Computed values

formula & theory & lowest ω$_{opt}$(Γ) (< 0 if imaginary) [cm-1] & mean electronic dielectric constant ε$_∞$ & static refractive index n(0) averaged over directions & measured \\
\hline
hydrophilite (CaCl$_2$) & DFT-PBEsol & 40.59 & 2.879 & 1.697 & refractive index 1.52 (at 589 nm, 298 K) \\